First-principles data

compound & space group & method & result \\
\hline
Hf$_{3}$Ni$_{3}$Sb$_{4}$ & #8 & r2SCAN+rVV10 & total magnetic moment per atom 0.00 μB per atom \\
strontium metaphosphate & #5 & r2SCAN & electronic dielectric permittivity ε$_{el}$ (r2SCAN meta-GGA) 2.47 \\